Simulation summary

[BEEF-vdW on rev-vdW-DF2 geometries] uncoated GaN(10-10) substrate, ordered monolayer of C6H6O (R-OH → RO* + H*, R = phenyl, H* on a surface anion) (remark: this kind of calculation missed its lab check): grafting density giving the lowest per-molecule energy (of 2.43, 3.04 and 4.06) = 3.04 molecules/nm²
[RPBE//rev-vdW-DF2] dissociation of adsorbed Ni(CO)4 into adsorbed Ni(CO)3 and CO on the Al/Ni-terminated NiAl(110) surface already bearing 6.4 CO per nm², lateral cell area: 0.94 nm² (remark: the clean surface was searched harder than the layer; it binds differently on the clean surface; the clean surface's value is doubtful): coverage-induced shift of the transition-state energy from its clean-surface value, both relative to the gas phase = 2.49 eV
[RPBE ΔSCF on r2SCAN+rVV10 geometries] TiN(111), with a full layer of NH in the places of the next N, O atom (bonded to H and C; accepting an H bond from N, donating an H bond to O) of intact adsorbed hexafluoroacetylacetone (enol), coverage 1.08 per nm² (remark: not checked against measurements; an idealized termination; a bond of the surface opens): core-level O 1s binding-energy shift (relative to O bonded to H and C in gaseous Hhfac, after adding the adsorbate-free surface's work function) = -4.39 eV
[DFT-HSE06] argutite (GeO2), complex formed by Si at the Ge position and Ga at the Ge position, charge +1, spin 1, about Cs symmetry, nucleus: O with 1 Si at 1.85 Å, 1 Ge at 2.07 Å and 1 Ga at 2.10 Å, 3.09 Å from the atom with the most spin: ¹⁷O A_iso = -28.2 MHz, ¹⁷O dipolar hyperfine coupling T (A∥ = a_iso + 2T) = -62.2 MHz, ¹⁷O quadrupole coupling constant = -11.5 MHz, EFG asymmetry (Vxx − Vyy)/Vzz = 0.42, Voronoi atomic spin population ρ = 0.808 electrons, Ns↑ − Ns↓ in the atom's PAW sphere = 0.013 electrons
[rev-vdW-DF2//r2SCAN+rVV10] amorphous SiO2 with 4.1 OH per nm², etch step (*O)SiF3 + HF(g) + MeOH(g) → *OH + CH3OH(g) + SiF4(g) (HF breaking the last Si-O back bond, with MeOH as the proton's relay; once the site has reacted with 2 HF), at the Si that starts bonded to F at 1.56, F at 1.57, F at 1.57 and O at 1.60 Å, whose 1.60 Å bond breaks, 1.45 nm² cell (remark: r2SCAN+rVV10 missed its lab check on barriers; a higher saddle may lie on the way; a lower path may exist; one patch of a glass that a learned potential made; one site of one small amorphous model; the saddle covers only a later part of the step; the saddle covers only part of the step; the surface is metastable, as it has a lower form): reverse barrier from an intermediate = 0.50 eV
[DFT-r2SCAN] Hf on Al's site in a stack of amorphous Al2O3 between Mo(110) electrodes with 6.2 more O per nm², 2.3 Å from the electrode's outer plane at interface 1, at a site bonded to 5 O, 8.9×10¹³ per cm² (remark: one site in one model; only its sign was checked against measurements): ΔΦe, positive for increasing effective work function = -0.06 eV
[optB88-vdW//rev-vdW-DF2] H2 on Al/Ir-terminated IrAl(110) at an initial Al adatom coverage of 3.9 × 10¹⁴ cm⁻², lateral cell area: 1.02 nm² (remark: the same calculation in rev-vdW-DF2 missed its lab check on clean surfaces; it may split as it lands): coverage-induced change in adsorption energy from the clean surface (positive if weaker) = -0.02 eV
[LAK ΔSCF on r2SCAN geometries] a-InGaO (In:Ga = 2:1), In atom (with a share of the trapped electrons; neighbours O at 2.14, 2.15, 2.24, 2.37 and 2.50 Å; nearest metal In at 2.77 Å; 2.98 Å from the defect) at interstitial H (charge -1; as a hydroxyl; nearest metals Ga at 2.4 Å, In at 2.7 Å, In at 2.8 Å, Ga at 2.8 Å and In at 3.0 Å) (remark: not checked against measurements; a learned potential made the glass; it may ionize in a larger cell; metals trap two of the electrons, and in HSE06 such forms are almost never as stable as charge +1; without the cell's charged background, about 0.2 eV higher per unit of positive charge): ΔEB(In 3d) with respect to the pristine-film In average = -0.53 eV
[DFT-PBEsol] Ru in P63/mmc, no. 194, randomly placed I atoms on Ru sites, defect-to-lattice-site ratio 3.1:100: mass density = 12.6 g cm⁻³, relative volume difference from the pristine crystal with the same number of sites (uncertain by 0.5 percentage points or more) = 1.8 %
[optB88-vdW//rev-vdW-DF2] Co(CO)3(NO)* → Co(CO)2(NO)* + CO* on Co-precovered, Si-terminated CoSi2(111) (5.4 Co/nm²), lateral cell area: 1.12 nm² (remark: the same calculation in rev-vdW-DF2 missed its lab check on clean surfaces' barriers; no saddle was found on the path; it binds differently on the clean surface; the clean surface's value is doubtful): difference in the proposed energy profile's maximum, precovered minus clean surface, with the gas phase as energy zero = -2.89 eV
[rev-vdW-DF2] outward diffusion of S at the Ti(0001) surface, 1.9 S atoms/nm², from its most stable site 2.15 to 4.3 Å deep to that up to 2.15 Å deep (remark: not checked against measurements; magnetic, but relaxed without spin): energy barrier for the entire pathway, neglecting zero-point vibrational energy = 1.54 eV, ZPE-corrected barrier minus uncorrected barrier = -0.02 eV, frequency prefactor evaluated at 300 °C = 6.6e+12 s⁻¹
[r2SCAN+rVV10] initially bare W(110), after adsorbing 4.7 N per nm², reaction 1/2 N2(g) → N(surface), 0.85 nm² cell (remark: this method missed its lab check): average reaction energy from zero to this coverage = -2.18 eV, mean ΔE_rxn from 3.5 nm⁻² up to this coverage = -1.89 eV
[r2SCAN on HSE06 geometries] rutile (TiO2), Ag at the Ti position, charge -2, spin 1/2, about C2h symmetry, nucleus: O with 2 Ti at 1.85 Å and 1 Ag at 2.12 Å, 2.12 Å from the atom with the most spin, mean of 2 alike (remark: in a test radical the isotropic part was over 25% off the all-electron value): ¹⁷O A_iso = -35.8 MHz, ¹⁷O dipolar hyperfine coupling T (A∥ = a_iso + 2T) = -6.88 MHz
[r2SCAN ΔSCF on r2SCAN+rVV10 geometries] am-Al2O3 with a surface OH concentration of 7.2 per nm², C atom (bonded to 2 H, O and C; one of 4 alike) of intact adsorbed Si(OEt)4, at a coverage of 0.45/nm² (remark: not checked against measurements; one small patch, and a learned potential made the glass; the surface is metastable, as it has a lower form): ΔBE C 1s vs. C bonded to 2 H, O and C in Si(OEt)4(g) = 0.09 eV, initial-state part of the C 1s shift (relative to C bonded to 2 H, O and C in gaseous Si(OEt)4) = 0.95 eV, final-state (screening) part of the C 1s shift (relative to C bonded to 2 H, O and C in gaseous Si(OEt)4) = -0.86 eV
[ωB97M-V//ωB97X-D3(BJ)] gas-phase dissociative ionization e⁻ + MoO2H(iPr-amd) → Mo(O)H(iPr-amd) + O⁺ + 2 e⁻, iPr-amd: N,N'-diisopropylacetamidinato (remark: not checked against measurements; a ground state's spin is unsure): minimum energy thermochemically required for the reaction at 0 K = 19.89 eV
[PBEsol with a finer k-mesh on r2SCAN+rVV10 geometries] a shorted capacitor of polar (Pca21) HfO2 (001) between Mo(110) electrodes, 8 cation planes thick, bcc Mo strained to fit the film, abrupt single-domain model, polarization counted from cubic fluorite, with 1/2 O removed and 1/2 N added for each outermost cation at its top interface, polarized toward the top interface (remark: not checked against measurements; includes any change in the interface's reconstruction): energy change from the stoichiometric interface (relative to O2 and N2 at 0 K, uncorrected) = 1.93 eV per O replaced